DFT results

Compound, Symmetry, Theory, Atomic volume [Å³/atom]
Zn₂Ca₂Ba, "Cmmm, No. 65", r2SCAN+SOC, 33.5